| Formula | System | Method | Remark | Defect level (+2/+1) above E$_{V}$ of a-In$_{2}$O$_{3}$ [eV] |
|---|---|---|---|---|
| V_O with NH added, near the amorphous HfO$_{2}$/amorphous In$_{2}$O$_{3}$ interface | 1.3 Å into the amorphous In2O3 from interface 1 | HSE06 hybrid DFT | one site in one model; one charge is only metastable; the glass itself may hold the carrier; its depth differs with its charge; this method missed its lab check | 2.20 |